{"compound": "V_Ga near the interface of Al2O3 on Ga-terminated GaAs(001)", "system": "3.2 Å into the GaAs from interface 1, the upper cation-terminated (001) face of GaAs against Al2O3, at a site bonded to 4 As", "method": "TASK", "remark": "one site in one model; a metastable level in HSE06; not converged with the cell's size; the same calculation in HSE06 missed its lab check", "thermodynamic charge transition level ε(-2/-3) referenced to the GaAs valence band maximum [eV]": 0.72}
{"compound": "interstitial H near the interface of HfO2 on Ga-terminated GaAs(001)", "system": "2.5 Å into the GaAs from interface 2, the lower cation-terminated (001) face of GaAs against HfO2, bonded to 1 As at charge +1, bonded to 1 Ga at charge -1", "method": "HISS", "remark": "one site in one model; its depth differs with its charge; the same calculation in HSE06 missed its lab check", "thermodynamic charge transition level ε(+1/-1) referenced to the GaAs valence band maximum [eV]": 1.17}